First-principles data

Compound & Symmetry & Case & Theory & Remark & Result \\
\hline
Al2Lu & Fd-3m & substitutional chlorine impurity at the lutetium site & PBEsol + defect scattering theory & not checked against measurements & residual resistivity per atomic percent in the dilute limit 32.2 μΩ cm per at.% \\
Pd2Al3 & P-3m1 & off-center Cl on Pd's site & PBEsol + defect scattering theory & not checked against measurements & Δρ0,avg/c in the dilute limit 26.4 μΩ cm per at.% \\
CoSi2 & Fm-3m & substitutional platinum impurity at the cobalt site & LAK + defect scattering theory & not checked against measurements & residual resistivity per atomic percent in the dilute limit 2.86 μΩ cm per at.% \\
Al3Zr & I4/mmm & substitutional ruthenium impurity at the aluminum site, the 4e Al site, D023 structure & r2SCAN + defect scattering theory & not checked against measurements & Δρ0,avg/c in the dilute limit 69.8 μΩ cm per at.%; specific residual resistivity along the a axis (dilute limit) 45.5 μΩ cm per at.%; Δρ0,c per at.% in the dilute limit 118 μΩ cm per at.% \\
Ru2Si & Pnma & interstitial Si & RPBE + defect scattering theory & not checked against measurements; a host atom left its site as it relaxed; may depend on the cell's size & Δρ0,avg/c in the dilute limit 80.5 μΩ cm per at.% \\
WSi2 & I4/mmm & W on Si's site & RPBE + defect scattering theory & not checked against measurements; only the initial slope, as a whole at.% may add far less; may not be converged with the cell's size; spin-orbit coupling would change it & Δρ0,avg/c in the dilute limit 57.4 μΩ cm per at.% \\
Al5Mo & R-3c & substitutional Cl (Cl_Mo) in the off-centre configuration & LAK + defect scattering theory & not checked against measurements & Δρ0,avg/c in the dilute limit 70.0 μΩ cm per at.% \\
CuAl & C2/m & substitutional titanium impurity at the aluminum site, the 4i Al site whose nearest neighbor is Cu at 2.50 Å, cell with β = 125° & PBEsol + defect scattering theory & not checked against measurements & Δρ0,avg/c in the dilute limit 19.0 μΩ cm per at.% \\
Al3Sc & Pm-3m & substitutional P (P_Sc) in the off-centre configuration & r2SCAN + defect scattering theory & not checked against measurements & residual resistivity per atomic percent in the dilute limit 15.9 μΩ cm per at.% \\
NiSi & Pnma & nickel interstitial & r2SCAN + defect scattering theory & not checked against measurements & Δρ0,avg/c in the dilute limit 3.79 μΩ cm per at.%; specific residual resistivity along the a axis (dilute limit) 3.84 μΩ cm per at.%; residual resistivity increase per at.% of defects along [010], dilute limit 3.64 μΩ cm per at.%; Δρ0,c per at.% in the dilute limit 3.90 μΩ cm per at.% \\
Ru & P63/mmc & substitutional nickel impurity & RPBE + defect scattering theory & - & Δρ0,avg/c in the dilute limit 2.85 μΩ cm per at.% \\
Zr3Al & Pm-3m & aluminum-on-zirconium antisite defect & RPBE + defect scattering theory & not checked against measurements & residual resistivity per atomic percent in the dilute limit 32.4 μΩ cm per at.% \\